Simulation summary

compound & space group & system & theory & remark & result \\
\hline
orthorhombic zirconium cobalt trihydride & Cmcm & FM state & DFT-PBEsol & doubtful: the k-mesh, or the interpolation on it, may be too coarse & V/N 7.6 Å3/atom \\
PtPbCSn & P3m1 & - & MACE-MPA-0 (machine-learned potential) & - & elastic constant C$_{44}$ 7.64 GPa; Hill-averaged Poisson ratio 0.380; longitudinal sound velocity v$_l$ (polycrystalline) 2.891 km s⁻¹; aggregate shear-wave velocity V$_S$ 1.274 km s⁻¹; θ$_D$ from the mean sound velocity 153.9 K \\